Simulation summary

MgFeRh2C [P4/mmm] by DFT-r2SCAN → magnetization M 0.00 μB per atom
Ba1 F6 Nb1 [R-3m, rhombohedral] by DFT-r2SCAN → magnetization M 0.12 μB per atom
orthorhombic NH<sub>4</sub>MnPO<sub>4</sub>·H<sub>2</sub>O [Pnma, #62] by r2SCAN+U+rVV10 → magnetization M 0.00 μB per atom
Gd4Al4O11 [Pm] by DFT-r2SCAN → magnetization M 0.00 μB per atom
tetragonal MnPt<sub>4</sub>Cu<sub>3</sub> [I4/mmm, #139] by DFT-r2SCAN → magnetization M 0.00 μB per atom
V3OI7 [P3m1] by r2SCAN+U+rVV10 → magnetization M 0.55 μB per atom
orthorhombic Sr<sub>3</sub>Al [Cmcm, #63] by DFT-r2SCAN → magnetization M 0.06 μB per atom
orthorhombic La<sub>2</sub>FeIrSi<sub>4</sub> [Amm2, #38] by DFT-r2SCAN → magnetization M 0.00 μB per atom